Computed values

With r2SCAN on r2SCAN+rVV10 geometries, we obtain for a surface Hf atom (bonded to 6 O, and to O of the adsorbate; 1.6 Å below the adsorbate-free surface's top heavy atom) beside intact adsorbed acetic acid on aminated monoclinic HfO2(001), with 3.8 bridging NH2 and 3.8 bridging OH per nm² (coverage 0.95 per nm²) (remark: the surface is metastable, as it has a lower form; at best metastable, as a reacted form is lower; a bond of the surface opens) a Bader charge on Hf in the ground state of 2.66 e and a final-state Bader charge of Hf, including the core-hole charge of 2.80 e.
With r2SCAN on r2SCAN+rVV10 geometries, we obtain for a Hf atom (bonded to 4 Cl, and to O of the surface) of intact adsorbed HfCl4 on TMS-functionalized α-cristobalite SiO2(101) with 2.4 O-TMS and 2.4 OH per nm² (θ = 0.61 nm⁻²) (remark: one of several forms of this termination) a Bader charge on Hf in the ground state of 2.39 e, a final-state Bader charge of Hf, including the core-hole charge of 2.40 e and a Bader electrons gained by the adsorbate upon core-hole creation (overestimates the charge transfer) of 0.19.
Calculations on a Hf atom (bonded to 4 O, and to N of the surface) of intact adsorbed Hf(OMe)4 on β-Si3N4(0001) with 6.0 NH2 and 6.0 NH per nm² (coverage 0.67 per nm²) with r2SCAN on r2SCAN+rVV10 geometries yield a Bader charge on Hf in the ground state of 2.58 e, a final-state Bader charge of Hf, including the core-hole charge of 2.72 e and a Bader electrons gained by the adsorbate upon core-hole creation (overestimates the charge transfer) of 0.15.
Calculations on hafnium on a silicon site at a coherent twin boundary (CTB) on (111) in carborundum (SiC) (space group F-43m) (rotation-type twin, total supercell charge 0) with DFT-r2SCAN yield a Bader charge on Hf at the site closest to the fault plane of 2.08 e, a d_min(Hf–X) at the site nearest the fault plane, X = any neighboring atom of 2.089 Å, a Q_Bader(Hf), far from the fault of 2.07 e, a dNN(Hf) far from the fault of 2.088 Å and a relaxation volume Ω_rel in the bulk-like region distant from the fault of 10.2 Å³.
Calculations on one Hf atom on free-standing monolayer h-BN with a four-atom hole (one N and its three neighbours) (where it lands) with r2SCAN+rVV10 yield a Bader charge of Hf of 2.51 e, a Hirshfeld magnetic moment of Hf of 0.02 μ_B, a total magnetic moment of 2 μ_B, a d_min(Hf–N) of 2.06 Å and a d_min(Hf–B) of 2.51 Å.
Calculations on a Hf atom (bonded to 6 O at 2.00 to 2.40 Å; 5.4 Å into the monoclinic HfO2(010) from the electrode's outer plane) in a stack of TiN(001)/HfO2(010)/TiN(001) heterostructure with HfO2 in the monoclinic phase with DFT-r2SCAN (remark: one small model of the interface; the stack has a lower, rebuilt form) yield a Bader charge on Hf in the ground state of 2.70 e.
With DFT-r2SCAN, we obtain for a Hf atom (bonded to 6 O at 2.05 to 2.20 Å and 1 Mo at 3.52 Å; 2.7 Å into the monoclinic HfO2(010) from the electrode's outer plane) in a stack of Mo(110)/monoclinic HfO2(010)/Mo(110) with an excess of 5.6 O atoms nm⁻² (remark: one small model of the interface) a Bader charge on Hf in the ground state of 2.57 e and an occupancy gain of the atom carrying the core hole (states within about ±1 eV of EF) of 0.48.
Calculations on a Hf atom (bonded to 4 O) of gaseous tetramethoxohafnium (Hf(OMe)4) (isolated molecule) with r2SCAN on r2SCAN+rVV10 geometries yield a Bader charge on Hf in the ground state of 2.57 e and a final-state Bader charge of Hf, including the core-hole charge of 2.72 e.
With DFT-r2SCAN, we obtain for hafnium on the ruthenium sublattice at the γus configuration for (10-10) slip by 1/3[-12-10] in ruthenium metal (Ru) (space group P63/mmc) a Bader charge on Hf at the site closest to the fault plane of 1.65 e, a d_min(Hf–X) at the site nearest the fault plane, X = any neighboring atom of 2.569 Å, a Q_Bader(Hf), far from the fault of 1.61 e, a dNN(Hf) far from the fault of 2.701 Å and a relaxation volume Ω_rel in the bulk-like region distant from the fault of 6.3 Å³.
With DFT-r2SCAN, we obtain for a Hf atom (bonded to 7 O at 2.00 to 2.27 Å; 5.2 Å into the monoclinic HfO2(010) from the electrode's outer plane) in a stack of monoclinic HfO2(010) between Pt(111) electrodes (remark: one small model of the interface) a Bader charge on Hf in the ground state of 2.72 e and an occupancy gain of the atom carrying the core hole (states within about ±1 eV of EF) of 0.11.
Calculations on Si_Hf–V_O in ordered Hf0.5Zr0.5O2 (space group Pc) (polar orthorhombic, layer-by-layer Hf/Zr ordering on (001), defect charge -2, O site (nearest neighbors: 2 Hf at 2.04–2.13 Å, 1 Zr at 2.17 Å)) with DFT-r2SCAN yield a Bader charge of one Hf atom 4.0 Å from the defect center of 2.65 e, a Bader charge of one Zr atom 4.2 Å from the defect center of 2.65 e and a Bader charge of one Hf atom 4.4 Å from the defect center of 2.64 e.
Calculations on a Hf atom (in Cl3Hf; bonded to 3 Cl, and to 2 O of the surface) of the adsorbed product of the step O-H* + HfCl4 → O-HfCl3* + HCl on hydroxylated (111) surface of bixbyite-type In2O3 with a bridging OH coverage of 3.4 nm⁻² (θ = 0.56 nm⁻²) with r2SCAN on r2SCAN+rVV10 geometries (remark: the product may have lower forms) yield a Bader charge on Hf in the ground state of 2.46 e, a final-state Bader charge of Hf, including the core-hole charge of 2.51 e and a Bader electrons gained by the adsorbate upon core-hole creation (overestimates the charge transfer) of 0.40.
With DFT-r2SCAN, we obtain for Hf_In–V_Zn in indium gallium zinc oxide (InGaZnO4) (space group P2/m) (Ga and Zn ordered in rows, charge -1, on the In site with 6 O at 2.17 to 2.23 Å, atom: Hf with 7 O at 1.99 to 2.43 Å, part of the defect) a ground-state Bader charge of Hf of 2.63 e.
Calculations on a lone Hf adatom on suspended monolayer graphene with a Stone-Wales defect (in its adsorbed configuration) with r2SCAN+rVV10 yield a Bader charge of Hf of 1.58 e, a Hirshfeld magnetic moment of Hf of 0.00 μ_B, a total magnetic moment of 0 μ_B and a d_min(Hf–C) of 2.14 Å.
Calculations on a Hf atom (in C6H18HfN3; bonded to 3 N, and to 3 O of the surface) of the adsorbed product of the step Hf(NMe2)4 → Hf(NMe2)3* + NMe2* on TiO2(110) (rutile, clean surface) (θ = 0.87 nm⁻²) with r2SCAN on r2SCAN+rVV10 geometries (remark: the product may have lower forms) yield a Bader charge on Hf in the ground state of 2.48 e, a final-state Bader charge of Hf, including the core-hole charge of 2.52 e and a Bader electrons gained by the adsorbate upon core-hole creation (overestimates the charge transfer) of 0.37.
Calculations on a Hf atom (bonded to 4 I, and to O of the surface) of intact adsorbed HfI4 on (111) surface of TiN with a full oxygen overlayer where the next nitrogen layer would lie and hydrogen on every third oxygen atom (θ = 1.08 nm⁻²) with r2SCAN on r2SCAN+rVV10 geometries (remark: an idealized termination) yield a Bader charge on Hf in the ground state of 2.12 e, a final-state Bader charge of Hf, including the core-hole charge of 1.79 e and a Bader electrons gained by the adsorbate upon core-hole creation (overestimates the charge transfer) of 0.90.
Calculations on single Hf atom on freestanding 1H-MoS2 monolayer with one S vacancy in the top S layer (adsorption minimum, atom coming from beneath the sheet) with r2SCAN+rVV10 yield a Bader charge of Hf of 1.53 e, a Hirshfeld magnetic moment of Hf of 0.99 μ_B, a total magnetic moment of 4 μ_B, a d_min(Hf–S) of 2.31 Å and a d_min(Hf–Mo) of 3.25 Å.
With r2SCAN on r2SCAN+rVV10 geometries, we obtain for a Hf atom (bonded to 4 I) of gaseous hafnium tetraiodide (HfI4) (molecule in isolation) a Bader charge on Hf in the ground state of 1.93 e and a final-state Bader charge of Hf, including the core-hole charge of 1.67 e.
With DFT-r2SCAN, we obtain for a Hf atom (bonded to 5 O at 2.03 to 2.15 Å and 3 Ru at 3.05 to 3.57 Å; 2.8 Å into the amorphous HfO2 from the electrode's outer plane) in a stack of HfO2 (amorphous) between the (0001) faces of two ruthenium electrodes (remark: one small model of the interface; the stack has a lower, rebuilt form) a Bader charge on Hf in the ground state of 2.55 e and an occupancy gain of the atom carrying the core hole (states within about ±1 eV of EF) of 0.40.
With r2SCAN on r2SCAN+rVV10 geometries, we obtain for a Hf atom (bonded to 4 F, and to Mo of the surface) of intact adsorbed HfF4 on bare Mo(110) (coverage 0.89 per nm²) a Bader charge on Hf in the ground state of 2.23 e, a final-state Bader charge of Hf, including the core-hole charge of 1.90 e and a Bader electrons gained by the adsorbate upon core-hole creation (overestimates the charge transfer) of 1.19.
With r2SCAN (VASP), we obtain for Hf on Au's site at the intrinsic stacking fault on (111) in Au (space group Fm-3m) a Bader charge on Hf at the site closest to the fault plane of 2.0 e, a minimum Hf–Au separation for the site nearest the fault plane of 2.891 Å, an off-center displacement of Hf at the site closest to the fault plane of 0.01 Å, a Q_Bader(Hf), far from the fault of 2.0 e, a shortest Hf–Au bond length far from the fault of 2.890 Å and an off-site shift Δr(Hf) at a site remote from the fault of 0.00 Å.
Calculations on a Hf atom (in C6H18HfN3; bonded to 3 N, and to O of the surface) of the adsorbed product of the step O-H* + Hf(NMe2)4 → O-Hf(NMe2)3* + HNMe2 on GaAs(110) fully covered with Ga-OH and As-H groups (one OH per top Ga, one H per top As) (θ = 0.74 nm⁻²) with r2SCAN on r2SCAN+rVV10 geometries (remark: the surface is metastable, as it has a lower form; the product may have lower forms) yield a Bader charge on Hf in the ground state of 2.36 e, a final-state Bader charge of Hf, including the core-hole charge of 2.40 e and a Bader electrons gained by the adsorbate upon core-hole creation (overestimates the charge transfer) of 0.26.
With r2SCAN on r2SCAN+rVV10 geometries, we obtain for a Hf atom (bonded to 2 Cl and 10 C) of gaseous dichlorobis(cyclopentadienyl)hafnium (HfCp2Cl2) (molecule in isolation) a Bader charge on Hf in the ground state of 2.19 e and a final-state Bader charge of Hf, including the core-hole charge of 2.08 e.
Calculations on one Hf atom on free-standing monolayer 1H-WS2 with O in place of one S of the upper face (where it lands from above) with r2SCAN+rVV10 yield a Bader charge of Hf of 1.54 e, a Hirshfeld magnetic moment of Hf of 0.00 μ_B, a total magnetic moment of 0 μ_B, a d_min(Hf–O) of 1.90 Å, a d_min(Hf–S) of 2.52 Å and a d_min(Hf–W) of 2.70 Å.